Simulation summary

Task: estimate the GGA-PBE result for orthorhombic ScLaO3.
Answer: bulk modulus B_0 153 GPa

Task: estimate the r2SCAN meta-GGA result for PdRb2TeO5 in Imma.
Answer: bulk modulus B_0 93 GPa

Q: What does r2SCAN+rVV10 give for TlPrHgTe3 in R3m?
A: The bulk modulus B_0 is 36 GPa.

Task: estimate the r2SCAN meta-GGA result for Zr4Ag3 in I4/mmm.
Answer: bulk modulus B_0 112 GPa